crystal, system, method, remark, quadrupole coupling C_Q of ⁶⁷Zn [MHz]
amorphous gallium-zinc oxide (1:5 Ga:Zn), "Zn atom (bonded to 4 O at 1.91 to 2.06 Å), pristine, quenched model 5", r2SCAN with semicore states, such values missed their lab check; a learned potential made the glass, -21.8